At the PBE level, carbon (space group Fd-3m, No. 227) (biaxial ε∥ = +0.8%, (001) plane) shows a mean electron effective mass of 0.40 m_e. Experimentally, unstrained C (diamond, Fd-3m) has an electron mass of 0.386 m_e (single crystal, conductivity, time-resolved cyclotron resonance).